{"formula": "lithium niobate-type MgTiO3", "case": "point defect Ag_Mg, 1 in 8", "expt.": "undoped MgTiO3 (geikielite, R-3): band gap = 3.7 eV", "xc": "HSE06", "calculated width of the largest electronic gap close to E_F [eV]": 2.401, "calculated highest occupied to lowest unoccupied eigenvalue gap [eV]": 1.326, "cell spin magnetic moment [μ_B]": 1, "maximum spin magnetic moment on a single atom [μ_B]": 0.512}
{"formula": "SrRhAs(001) surface", "sg": "P213", "case": "9.7 Å film", "xc": "HISS", "E_vac − E_F [eV]": 3.56}
{"formula": "Hf3Te", "sg": "P1", "case": "point defect Hf_Te^{0}, 32-atom cell", "xc": "r2SCAN", "avg. 1NN radial relaxation around the defect (+ outward, − inward) [Å]": -0.008, "largest displacement magnitude among host-lattice atoms [Å]": 0.208}
{"formula": "La6BiSb3Te2", "sg": "P-1", "case": "point defect V_La^{0} (next to 3 Sb and 3 Te), 36-atom cell", "xc": "r2SCAN", "avg. 1NN radial relaxation around the defect (+ outward, − inward) [Å]": 0.039, "largest displacement magnitude among host-lattice atoms [Å]": 0.060}
{"formula": "Ag2HgSiSe3Te", "sg": "Cm", "xc": "PBEsol", "lowest zone-centre optic mode frequency (negative when imaginary) [cm^-1]": 15.69}
{"formula": "Mo2Rh2Pt5(100) surface", "sg": "C2/m", "case": "8.2 Å film", "xc": "PBEsol", "calculated VBM–CBM gap [eV]": 0.00}
{"formula": "Ag3Cu7", "sg": "R-3m", "xc": "GAM", "electronic density of states near the Fermi level (within about 0.4 eV) [states/eV per atom]": 0.276}
{"formula": "HfSn4S9Se", "sg": "Cm", "case": "2D form, 2 layers", "xc": "r²SCAN+D3(BJ)-ATM", "CBM depth below vacuum [eV]": 5.58}
{"formula": "MnNi4Ge6", "sg": "I-42m", "xc": "PBEsol", "mean atomic volume [Å³ per atom]": 14.7}
{"formula": "VNbO4", "sg": "C2/m", "case": "(001) surface, 6.2 Å film", "xc": "PET-OMat-S (machine-learned potential)", "surface energy γ [J/m^2]": 0.66}
{"formula": "Zn2Ga3Al6", "sg": "R-3m", "case": "point defect Ga_Zn^{0}, 44-atom cell, from the pure elements", "xc": "LDA", "remark": "doubtful: it includes the strain energy of another functional's geometry", "formation energy E_f [eV]": -0.10}
{"formula": "Ra4Mg4Sb3PH4", "sg": "P3m1", "xc": "SOGGA", "mean atomic volume [Å³ per atom]": 24.6}
{"formula": "Pd3Al", "sg": "I4/mcm", "case": "point defect C_i^{0}, 32-atom cell, Al-rich", "xc": "PET-MAD-S 1.6 (machine-learned potential)", "formation energy E_f [eV]": 1.44}
{"formula": "In7Sn5", "sg": "Pmm2", "xc": "r²SCAN+SOC", "electronic density of states near the Fermi level (within about 0.4 eV) [states/eV per atom]": 0.429}
{"formula": "YPdGa(001) surface", "sg": "Pnma", "case": "3.8 Å film", "xc": "PBEsol", "surface energy γ [J/m^2]": 1.43}
{"formula": "ScMoO4F", "sg": "C2/m", "case": "point defect V_Sc^{0}, 28-atom cell", "xc": "HSE06", "avg. 1NN radial relaxation around the defect (+ outward, − inward) [Å]": 0.135, "largest displacement magnitude among host-lattice atoms [Å]": 0.374}